Crystal	Space group	Case	Theory	DOS within ~0.4 eV of E_F [states/eV per atom]
Ru4Ir	R-3m	N_i^× defect, 35-atom supercell	r2SCAN+D3(BJ)-ATM+SOC	0.896